r²SCAN predicts that K2NaPuF8 [I4/mmm] has an ab-plane hole mass of 21 m0.
r²SCAN gives LaAlTeO6 [P-31c] an ab-plane hole mass of 4.2 m0 and a hole effective mass along [001] of 4.2 m0.
r2SCAN+rVV10 gives orthorhombic BaMgTe2 [Pnma] a hole effective mass along the a axis of 0.19 m0 and a hole effective mass along [010] of 2.5 m0.
r2SCAN+rVV10 predicts that monoclinic Ta2SiTe4 [P21/c] has a hole effective mass along [010] of 0.45 m0, a valence-band hole effective mass at an angle of 20° to c of 1.1 m0 and a m* of holes at 20° from the normal to (100) of 1.3 m0.
r2SCAN+rVV10 gives monoclinic LaS2Br2 [C2/m] a mh* at 4° from [10−1] of 15 m0, a hole effective mass along [010] of 24 m0 and a mh* at 8° from [101] of 35 m0.
r2SCAN+rVV10 gives monoclinic RbAgZrTe3 [P21/m] a hole effective mass along [010] of 0.19 m0, an effective mass of holes in the [101] direction of 0.89 m0 and a mh* at 13° from [10−1] of 4.9 m0.
r2SCAN+rVV10 gives SrAc2S4 [I-42d] an ab-plane hole mass of 1.1 m0 and a hole effective mass along [001] of 1.1 m0.
r²SCAN gives ScAlO3 [P21/m] a hole effective mass at 5 degrees from the direction perpendicular to the ab plane of 1.6 m0, a hole eff. mass (5° from a) of 4.4 m0 and a hole effective mass along [010] of 6.1 m0.